First-principles data

| Compound | System | Method | Remark | Core-level C 1s binding energy (from the vacuum level of the adsorbate-free surface, calibrated to one measured line) [eV] |
|---|---|---|---|---|
| clean (0001) surface of α-quartz SiO2, reconstructed into siloxane bridges | C atom (in C9H24HfN3; bonded to 3 H and N; one of 3 alike) of the adsorbed product of the step Hf(NEtMe)4 → Hf(NEtMe)3* + NEtMe*, areal coverage of 0.70 per square nanometer | PBEsol ΔSCF on r²SCAN+rVV10 geometries | its lab check passed, but had no case like this; the product may have lower forms | 291.04 |
| clean monoclinic HfO2(-111) slab | C atom (in C12H10Co2O6; bonded to O and Co; one of 4 alike) of reacted dicobalt hexacarbonyl tert-butylacetylene (rearranged), areal coverage of 0.76 per square nanometer | r²SCAN ΔSCF on r²SCAN+rVV10 geometries | its lab check passed, but had no case like this; other products may be lower; less sure, as electrons probably drifted into a level that the hole pulls down | 293.31 |